Bi5S2Se5 [C2/m] by Meep, on r2SCAN → image contrast of the mask's dense lines 94.2 %, best focus (BF) difference between two pitches on the photomask 14.4 nm